Calculated properties

| compound | space group | system | method | remark | p contribution to the site's PAW-sphere spin magnetisation [electrons] |
|---|---|---|---|---|---|
| α-Al2O3 | R-3c | Ca on Al's site next to interstitial Cu, charge -1, spin 1/2, about C3 symmetry, nucleus: O with 4 Al at 1.83 to 2.02 Å, 4.82 Å from the atom with the most spin, mean of 3 alike | HSE | this charge is never the stable one | 0.001 |
| monoclinic ZrO2 | P21/c | F on O's site next to N on O's site, charge +1, spin 1/2, on the O site with 3 Zr at a mean 2.09 Å and the O site with 3 Zr at a mean 2.09 Å, about C1 symmetry, nucleus: N with 3 Zr at 2.13 to 2.20 Å, part of the defect and with the most spin | HSE | this charge is never the stable one | 0.516 |
| monoclinic HfO2 | - | lutetium substitutional on hafnium paired with a tantalum substitutional on hafnium, charge -1, spin 1/2, about C1 symmetry, nucleus: O with 1 Hf at 2.00 Å, 1 Ta at 2.02 Å and 1 Lu at 2.25 Å, 2.02 Å from the atom with the most spin | HSE | - | 0.004 |
| 2H-AlN | - | germanium substitutional on aluminum paired with an oxygen substitutional on nitrogen, charge -1, spin 1/2, about C1 symmetry, nucleus: N with 3 Al at 1.82 to 1.84 Å, 2.33 Å from the atom with the most spin | HSE | this charge is never the stable one | 0.078 |
| ZrHfO4 | Pc | lanthanum substitutional on zirconium paired with a titanium substitutional on hafnium, polar orthorhombic phase, Hf and Zr in alternate (001) planes, charge -2, spin 1/2, about C1 symmetry, nucleus: O with 1 Ti at 1.92 Å, 1 Hf at 2.03 Å and 1 La at 2.40 Å, 1.92 Å from the atom with the most spin | HSE | - | -0.010 |
| periclase (MgO) | - | fluorine substitutional on oxygen paired with a vacancy on the magnesium sublattice, charge 0, spin 1/2, about C4v symmetry, nucleus: O with 5 Mg at 2.14 to 2.23 Å, with the most spin | HSE | HSE06, which gave the structure, may spread the hole too far | 0.624 |